First-principles data

(0001)-oriented β-Si₃N₄ with surface concentrations of 6.0 × 10¹⁴ NH₂/cm² and 6.0 × 10¹⁴ NH/cm², Cl atom (in Cl3Zr; bonded to Zr) of the adsorbed product of the step N-H* + ZrCl4 → N-ZrCl3* + HCl, areal coverage of 0.67 per square nanometer / r²SCAN on r²SCAN+rVV10 geometries (remark: the product may have lower forms) / Bader charge of Cl (ground state): -0.69 e / Bader charge of Cl (with the core hole, counting its charge): 0.04 e / adsorbate's gain of Bader electrons with the core hole (which overstates the charge transfer): 0.24
GaN(10-10), with one NH2 on each top Ga and one H on each top N, Cl atom (in Cl3Hf; bonded to Hf; accepting an H bond from N; one of 3 alike) of the adsorbed product of the step N-H* + HfCl4 → N-HfCl3* + HCl, coverage 1.01 per nm² / r²SCAN on r²SCAN+rVV10 geometries (remark: the product may have lower forms) / Bader charge of Cl (ground state): -0.70 e / Bader charge of Cl (with the core hole, counting its charge): 0.03 e / adsorbate's gain of Bader electrons with the core hole (which overstates the charge transfer): 0.18 / range of the initial-state Cl 2p3/2 shifts over the like atoms (highest less lowest): 0.21 eV